Calculated properties

YScInN3 [P3m1] / PBEsol / bulk modulus: 185 GPa
N<sub>2</sub>TiW [P3m1] / PET-OMat-S (machine-learned potential) / volume: 12.1 Å³ per atom
B<sub>3</sub>C<sub>3</sub>MoNb<sub>5</sub> [P3m1] / PBEsol (remark: doubtful: it includes the strain energy of another functional's geometry) / formation energy: -0.48 eV per atom
CaIn<sub>2</sub>Se<sub>4</sub> [I-42m] / MACE-MPA-0 (machine-learned potential) / lowest optical phonon at the zone centre (negative if imaginary): 53.35 cm⁻¹
CO<sub>4</sub>Sn [C2] / PBE / calculated smallest direct gap: 2.308 eV
F<sub>3</sub>Ti [R-3c], keeping the InF<sub>3</sub> lattice / PBE / density of states within about 0.4 eV of the Fermi level: 0.527 states/eV per atom / spin polarisation near the Fermi level: 97.45 % / largest spin moment on one atom: 0.917 μB
NbO<sub>5</sub>Ta [Pmn2<sub>1</sub>], under uniaxial strain of +3% in the [001] direction / r2SCAN / calculated band gap: 2.52 eV
cubic spinel In<sub>2</sub>O<sub>4</sub>Zn, under uniaxial strain of +1% in the [111] direction / CHGNet 0.3.0 (machine-learned potential) / volume: 13.2 Å³ per atom